With mBEEF, we obtain for the MgB2C2 (001) surface (#58) (6.9 Å thick) a valence band maximum below the vacuum level of 5.2 eV.
With HISS, we obtain for the MgMnF4 (001) surface (#15) (7.3 Å thick) a valence band maximum below the vacuum level of 8.7 eV.